Relaxed structures from a DFT study of the gas-phase ligand exchange WOF4 + TiCl4 → WOClF3 + TiCl3F

They can include metastable forms and fragments. Learned potentials proposed many of the starting structures.

The products' complex (4 Cl, 4 F, 1 O, 1 Ti and 1 W atoms, singlet), relaxed in ωB97X-D3(BJ):
11
pbc="F F F"
W 0.031 -1.533 0.617
F 1.085 0.201 -0.48
F -1.161 -0.014 0.476
F 0.788 -0.548 1.997
F 1.608 -2.458 0.451
O -0.929 -2.593 1.465
Ti -0.037 1.664 -0.596
Cl 1.344 2.954 -1.63
Cl -0.462 2.795 1.187
Cl -0.575 -2.055 -1.513
Cl -1.692 1.587 -1.974

An intermediate (4 Cl, 4 F, 1 O, 1 Ti and 1 W atoms, singlet), relaxed in ωB97X-D3(BJ):
11
pbc="F F F"
W -0.758 -1.466 -0.483
F -1.808 -2.482 0.629
F 0.382 0.01 -1.021
F -2.154 -0.286 -0.772
F 0.777 -2.167 0.275
O -0.801 -2.326 -1.908
Ti 0.855 1.604 0.46
Cl -0.475 0.177 1.669
Cl 2.899 1.056 0.05
Cl -0.043 2.908 -1.003
Cl 1.126 2.972 2.104
